First-principles data

formula, space group, functional, result
CoS, C2/m, r2SCAN+rVV10, electric field gradient V_zz at Co -2.45 ×10²¹ V/m²; η of the EFG at Co 0.76; magnitude of e²qQ/h at the Co site 24.9 MHz; highest NQR transition frequency for Co 5.01 MHz; electric field gradient V_zz at S 0.78 ×10²¹ V/m²; η of the EFG at S 0.18
ZrTeS4, "Pmn2_1, #31", r2SCAN+rVV10, electron mass parallel to the a-axis 0.30 m0; electron effective mass along [010] 0.47 m0; c-axis electron effective mass 6.3 m0
CaPd4Si12, Im-3, r2SCAN, orbital-resolved DOS at E_F for Ca 3d (eV⁻¹ per Ca atom) 0.22; orbital-resolved DOS at E_F for Pd 4d (eV⁻¹ per Pd atom) 0.092; orbital-resolved DOS at E_F for Si 3p (eV⁻¹ per Si atom) 0.52
Ru2NiLa6Cl3, "C2/m, #12", r2SCAN+rVV10, interband contribution to ε_2 at 0.5 eV 15; interband contribution to ε_2 at 0.75 eV 23; interband contribution to ε_2 at 1 eV 15; interband contribution to ε_2 at 1.25 eV 9.5; interband contribution to ε_2 at 1.5 eV 11; interband contribution to ε_2 at 2 eV 11
Li2US4, Imma, HSE06, calculated band gap E_g 1.61 eV
AlPtTi2, "Immm, #71", r2SCAN, interband contribution to ε_2 at 3 eV 14; interband contribution to ε_2 at 5 eV 8.3
Ag3ReCl2F6, C2/m, r2SCAN, effective mass of electrons 7.00 m0
AuNa2KO2, "Pnnm, #58", r2SCAN, "c-axis hole effective mass 7.0 m0; m*_h,a 12 m0; m_h* along b 34 m0"